Computed values

yttrium scandium antimonide Y5Sc3Sb8 in R-3m, neutral Y vacancy (site 2 of 3), periodic cell with 32 atoms by HSE06 hybrid DFT → theoretical gap between filled and empty levels 0.000 eV
Al4NP3 in Amm2, Zn-on-Al substitution (next to 4 P), 1 out of 24 by HSE06 hybrid DFT → theoretical gap between filled and empty levels 0.000 eV
pyrite-type palladium pernitride, Cd-on-Pd substitution, dopant: Cd, 25% by DFT (PBEsol) → theoretical gap between filled and empty levels 0.000 eV
ordered AgGaS0.5Te1.5 in C2, Sb-on-Te substitution (site 1 of 2), 1 out of 12 by HSE06 hybrid DFT → theoretical gap between filled and empty levels 0.594 eV, net spin moment of the cell 1 μB, largest spin moment on one atom 0.273 μB
tin germanide SnGe13 in Cm, neutral Ge vacancy (site 3 of 13), periodic cell with 42 atoms by DFT-LDA → theoretical gap between filled and empty levels 0.000 eV
CsSbCl6 in R-3 by N12-SX → theoretical gap between filled and empty levels 3.413 eV
CdBeGeO4 in I-4, Bi-on-Ge substitution, 1 out of 5 by GW (G₀W₀@r2SCAN) → theoretical gap between filled and empty levels 1.374 eV
intermetallic KTl in Cmce by DFT (PBEsol) → theoretical gap between filled and empty levels 0.118 eV